Computed values

A C atom (bonded to O and 2 C) of intact adsorbed hexafluoroacetylacetone (enol) on fluorinated (001) surface of monoclinic HfO2 with a bridging F coverage of 7.6 nm⁻² (coverage = 0.95/nm2) was studied in r²SCAN on r²SCAN+rVV10 geometries (remark: one of several forms of this termination; the surface is metastable, as it has a lower form; at best metastable, as a reacted form is lower), where its Bader charge of C (ground state) equals 0.59 e, its Bader charge of C (with the core hole, counting its charge) equals -0.46 e and its adsorbate's gain of Bader electrons with the core hole (which overstates the charge transfer) equals 0.21. Within r²SCAN on r²SCAN+rVV10 geometries, a C atom (in C12H33HfN4, which has no bond to the surface; bonded to 2 H, N and C; C-N 1.50 Å, C-C 1.51 Å; one of 3 alike) of reacted Hf(NEtMe)4 (turned into C12H33HfN4 (with H from the slab, with no bond to the surface)) on Ru(0001), with a full layer of H in fcc hollows (coverage 0.63 per nm²) (remark: other products may be lower; the hole is probably overscreened in this small cell) is found to have a Bader charge of C (with the core hole, counting its charge) of -0.78 e and an adsorbate's gain of Bader electrons with the core hole (which overstates the charge transfer) of 0.30. A C atom (in C8H24N4Ta; bonded to 3 H and N; C-N 1.47 Å; one of 6 alike) of the adsorbed product of the step Ta(NMe2)5 → Ta(NMe2)4* + NMe2* on bare TiO2 anatase (101) surface (coverage = 0.86/nm2) was studied in r²SCAN on r²SCAN+rVV10 geometries (remark: the product may have lower forms), where its Bader charge of C (ground state) equals 0.30 e, its Bader charge of C (with the core hole, counting its charge) equals -0.80 e, its adsorbate's gain of Bader electrons with the core hole (which overstates the charge transfer) equals 0.20 and its range of the initial-state C 1s shifts over the like atoms (highest less lowest) equals 0.20 eV. Vanadium (V, which isn't a vacancy) on Si's site next to interstitial C in 4H-SiC (space group P63mc) (4H polytype, charge -1, on the Si site with 4 C at 1.88 to 1.89 Å and the C site with 4 Si at 1.89 Å) was studied in r²SCAN, where its Bader charge of C (one atom 0.8 Å from the defect's centre) equals -0.75 e, its Bader charge of C (mean over 3 atoms 2.2 Å from the defect's centre, the lower in value of 2 sorts there) equals -2.55 e, its Bader charge of C (one atom 2.2 Å from the defect's centre, the higher in value of 2 sorts there) equals -1.97 e, its Bader charge of Si (mean over 6 atoms 3.1 Å from the defect's centre) equals 2.75 e, its Bader charge of C (one atom 3.3 Å from the defect's centre) equals -2.70 e and its Bader charge of Si (mean over 3 atoms 3.3 Å from the defect's centre) equals 2.74 e. A C atom (bonded to H and 2 C, and to Si of the surface) of intact adsorbed hexafluoroacetylacetone (enol) on bare β-Si3N4(0001) (coverage 0.67 per nm²) was studied in r²SCAN on r²SCAN+rVV10 geometries (remark: the surface is metastable, as it has a lower form; at best metastable, as a reacted form is lower), where its Bader charge of C (ground state) equals -0.66 e, its Bader charge of C (with the core hole, counting its charge) equals -1.25 e and its adsorbate's gain of Bader electrons with the core hole (which overstates the charge transfer) equals 0.45. The F-C pair (F_O–C_O) in corundum (Al2O3) (charge -3, atom: C with 5 Al at 1.89 to 2.07 Å, part of the defect) was studied in r²SCAN (remark: leaves out electrons in basins with no nucleus), where its Bader charge of C (ground state) equals -2.93 e. Within r²SCAN on r²SCAN+rVV10 geometries, a C atom (in C12H10Co2O6; bonded to H, C and 2 Co) of reacted dicobalt hexacarbonyl tert-butylacetylene (rearranged) on ZrO2(-111) (monoclinic, hydroxylated, bridging OH at 4.5 nm⁻²) (coverage = 0.75/nm2) (remark: other products may be lower) is found to have a Bader charge of C (ground state) of -0.30 e, a Bader charge of C (with the core hole, counting its charge) of -1.11 e and an adsorbate's gain of Bader electrons with the core hole (which overstates the charge transfer) of 0.19. A C atom (in C2H6N; bonded to 3 H and N; one of 2 alike) of reacted Sn(NMe2)4 (split into C6H18N3Sn (on Ni and Si) and C2H6N (on Si)) on bare (010) surface of NiSi (space group Pnma, b < a and b < c) (coverage = 0.44/nm2) was studied in r²SCAN on r²SCAN+rVV10 geometries (remark: the thin slab distorts; the surface is metastable, as it has a lower form; other products may be lower), where its Bader charge of C (ground state) equals 0.28 e, its Bader charge of C (with the core hole, counting its charge) equals -0.81 e, its adsorbate's gain of Bader electrons with the core hole (which overstates the charge transfer) equals 0.42 and its range of the initial-state C 1s shifts over the like atoms (highest less lowest) equals 0.09 eV. A surface C atom (bonded to 3 H, and to C of the adsorbate; 1.3 Å below the adsorbate-free surface's top heavy atom) beside reacted C2H2 (turned into C3H5 (with CH3 from the slab, on Si)) on α-cristobalite SiO2(101) with 2.4 OSiMe3 and 2.4 OH per nm² (coverage 0.61 per nm²) was studied in r²SCAN on r²SCAN+rVV10 geometries (remark: one of several forms of this termination; other products may be lower), where its Bader charge of C (ground state) equals -0.02 e and its Bader charge of C (with the core hole, counting its charge) equals -1.15 e. Within r²SCAN on r²SCAN+rVV10 geometries, a C atom (bonded to 3 H and C; one of 2 alike) of intact adsorbed Ru(EtCp)2 on uncovered, distorted (100) face of TaN in its cubic phase (coverage = 0.65/nm2) (remark: the thin slab distorts; the surface is metastable, as it has a lower form; a lower magnetic state wasn't used; partly dissociated, with a bond stretched by over 18%; a bond of the surface opens) is found to have a Bader charge of C (ground state) of -0.01 e and a range of the initial-state C 1s shifts over the like atoms (highest less lowest) of 0.06 eV. Within r²SCAN on r²SCAN+rVV10 geometries, a C atom (bonded to 2 C and Co, and to Ge of the surface) of intact adsorbed dicobalt hexacarbonyl tert-butylacetylene on bare Ge(100), with buckled dimers (p(2×2)) (coverage 0.78 per nm²) (remark: partly dissociated, with a bond stretched by over 18%) is found to have a Bader charge of C (ground state) of -0.39 e, a Bader charge of C (with the core hole, counting its charge) of -1.21 e and an adsorbate's gain of Bader electrons with the core hole (which overstates the charge transfer) of 0.51. A C atom (bonded to 3 H and N; one of 8 alike) of intact adsorbed Sn(NMe2)4 on clean GaN(10-10) slab (coverage = 1.01/nm2) was studied in r²SCAN on r²SCAN+rVV10 geometries, where its Bader charge of C (ground state) equals 0.42 e, its Bader charge of C (with the core hole, counting its charge) equals -0.74 e, its adsorbate's gain of Bader electrons with the core hole (which overstates the charge transfer) equals 0.20 and its range of the initial-state C 1s shifts over the like atoms (highest less lowest) equals 0.57 eV. A C atom (bonded to 2 F, and to 3 Mo of the surface) of intact adsorbed CF2 on bare Mo(110) (coverage 0.89 per nm²) was studied in r²SCAN on r²SCAN+rVV10 geometries (remark: at best metastable, as a reacted form is lower), where its Bader charge of C (ground state) equals 0.44 e, its Bader charge of C (with the core hole, counting its charge) equals -0.06 e and its adsorbate's gain of Bader electrons with the core hole (which overstates the charge transfer) equals 0.96. A C atom (bonded to 3 F and C; one of 2 alike) of intact adsorbed hexafluoroacetylacetone (enol) on hydroxylated wz-ZnO(0001) (5.6 μ-OH nm⁻²) (coverage = 0.92/nm2) was studied in r²SCAN on r²SCAN+rVV10 geometries (remark: the slab has an unscreened polarization field; a bond of the surface opens), where its Bader charge of C (ground state) equals 1.81 e, its Bader charge of C (with the core hole, counting its charge) equals 0.91 e, its adsorbate's gain of Bader electrons with the core hole (which overstates the charge transfer) equals 0.21 and its range of the initial-state C 1s shifts over the like atoms (highest less lowest) equals 0.34 eV. A C atom (in C2H5Ga; bonded to 3 H and C) of reacted GaEt3 (split into C2H5Ga (on Ir) and 2 × C2H5 (on Ir)) on adsorbate-free Ir(111) (coverage = 0.98/nm2) was studied in r²SCAN on r²SCAN+rVV10 geometries (remark: other products may be lower), where its Bader charge of C (ground state) equals 0.00 e. A C atom (bonded to H, 2 C and Ru; C-C 1.44 to 1.51 Å, C-Ru 2.15 Å; one of 2 alike) of intact adsorbed (benzene)(1,3-cyclohexadiene)ruthenium on adsorbate-free W(110) (coverage = 0.88/nm2) was studied in r²SCAN on r²SCAN+rVV10 geometries (remark: partly dissociated, with a bond stretched by over 18%), where its Bader charge of C (ground state) equals -0.14 e, its Bader charge of C (with the core hole, counting its charge) equals -1.13 e, its adsorbate's gain of Bader electrons with the core hole (which overstates the charge transfer) equals 0.91 and its range of the initial-state C 1s shifts over the like atoms (highest less lowest) equals 0.20 eV. Within r²SCAN on r²SCAN+rVV10 geometries, a C atom (in C4F3; bonded to F and C, and to O of the surface; C-F 1.33 Å, C-C 1.46 Å, C-surface O 1.21 Å) of reacted hexafluorobutadiene (split into 3 × F (on La) and C4F3 (on La and O)) on pristine hexagonal La2O3(0001) (coverage = 0.83/nm2) (remark: other products may be lower; a little less sure, as it converged slowly) is found to have a Bader charge of C (with the core hole, counting its charge) of 0.50 e and an adsorbate's gain of Bader electrons with the core hole (which overstates the charge transfer) of 1.12.